Computed values

DFT (r2SCAN) run on As3P [#63] finished: density = 5.08 g/cm³
DFT (r2SCAN) run on Ca3MgCu [P21/m] finished: density = 2.21 g/cm³
DFT (r2SCAN) run on Mg-Ti compound MgTi3 [#187] finished: density = 3.78 g/cm³
DFT (r2SCAN) run on La-Pd-Pt-Ga compound La2PdPt3Ga4 [#115] (remark: elastically unstable) finished: density = 10.6 g/cm³
DFT (r2SCAN) run on Ba-Ga-Sn compound BaGa2Sn3 [#191] (remark: elastically unstable) finished: density = 6.19 g/cm³
DFT (r2SCAN) run on Co7Ta6 μ phase finished: density = 14.2 g/cm³
DFT (r2SCAN) run on La7Ru2Au2 [Imm2] finished: density = 8.08 g/cm³
DFT (r2SCAN) run on Fe-Au-Al compound Fe3AuAl4 [#123] finished: density = 7.47 g/cm³
DFT (r2SCAN) run on Hf-Nb-Al compound HfNb2Al [#123] (remark: elastically unstable) finished: density = 8.85 g/cm³
DFT (r2SCAN) run on Ce-Pd-Al compound CePd2Al3 [#191] finished: density = 6.63 g/cm³
DFT (r2SCAN) run on PuTcB4 (plutonium technetium boride) [#55] finished: density = 10.3 g/cm³
r2SCAN+rVV10 run on Ba2YNpS6 [P21/c] finished: density = 4.86 g/cm³
DFT (r2SCAN) run on Y12Ni6Te (yttrium nickel telluride) [#204] finished: density = 5.50 g/cm³
DFT (r2SCAN) run on BaAgGe2 (barium silver germanide) [#63] finished: density = 6.47 g/cm³
DFT (r2SCAN) run on La2RhIr3Sb4 (lanthanum rhodium iridium antimonide) [#115] finished: density = 10.9 g/cm³
r2SCAN+U run on BaDy2CoO5 (barium dysprosium cobalt oxide) [#62] finished: density = 8.06 g/cm³